Computed values

## Ti4CrC4 in I4/m
PET-OMat-S (machine-learned potential) results
lowest optical phonon at the zone centre (negative if imaginary): 125.9 cm⁻¹

## Mg6HgSe3Te4 in #160
HSE06 results
volume: 30.8 Å³/atom

## K4Na4SOSe2 in #107
PBEsol results
remark: doubtful
hole mass (harmonic mean over directions): 1.687 m_e

## MoPt3Zn2 in #123
LDA results
density of states within about 0.4 eV of the Fermi level: 0.435 states/eV per atom

## Ga2Al2N3P in #156
PBEsol results
remark: without LO-TO splitting
highest zone-center phonon: 715 cm-1

## B4P3Sb in P3m1, +1% uniaxial strain along [1-100], other dimensions held
HSE12s results
calculated band gap: 0.43 eV

## NaGaAs in C2/m, at 6 GPa
rSCAN results
volume: 20.5 Å³/atom

## Sr2TeBr2 in #166, uniaxial [0001] strain of +2.25%
r2SCAN+D3(BJ) results
volume: 37.5 Å³/atom

## zinc-blende cadmium telluride in #216, +2% biaxial strain parallel to (111), zero out-of-plane strain
WC results
energy relative to the unstrained cell: 7.367 meV/atom
mean in-plane stress, positive in tension: 1.793 GPa

## Pt3SeS3Te2 in #156, +2.4% biaxial strain parallel to (0001), zero out-of-plane strain
r2SCAN+D3(BJ) results
remark: without LO-TO splitting
highest zone-center phonon: 297 cm-1

## L11 PdAg in R-3m
PET-MAD-S 1.6 (machine-learned potential) results
formation energy: -0.05 eV/atom

## FrNiH in #63, keeping the FrPdH lattice
HSE06 results
lowest optical phonon at the zone centre (negative if imaginary): 19.45 cm⁻¹

## Mn2FeIn in #123
MACE-MPA-0 (machine-learned potential) results
remark: doubtful: it relaxed to a cell whose proportions differ from the given one's by over 8%
elastic constant C44: 89.09 GPa
Poisson's ratio (Hill average): 0.269
longitudinal speed of sound in a polycrystal: 4.853 km/s
transverse speed of sound in a polycrystal: 2.730 km/s
elastic Debye temperature: 368.7 K

## YRu2GeSi in I4mm
HSE12+SOC results
calculated band gap: 0.00 eV

## Cu5ZnSe in P4/mmm
PBEsol results
density of states within about 0.2 eV of the Fermi level: 0.360 states/eV per atom
shear modulus (Hill average): 42.98 GPa
Young's modulus (Hill average): 115.5 GPa
elastic constant C11: 160.7 GPa
elastic constant C12: 98.56 GPa
elastic constant C13: 104.7 GPa

## MgPd2Ag in #123
PBEsol results
lowest optical phonon at the zone centre (negative if imaginary): 123.0 cm⁻¹